When the (11-20) surface of NaYbS2 (R-3m) (5.9 Å film) is calculated with HSEsol (remark: 4f levels left out), the EA is 2.5 eV.
When the (100) surface of PbBr2 (P42/mnm) (10.6 Å film) is calculated with HSE06@PBE (remark: doubtful: the step to a band edge, which was taken from another method's bands, may not hold here), the EA is 3.7 eV.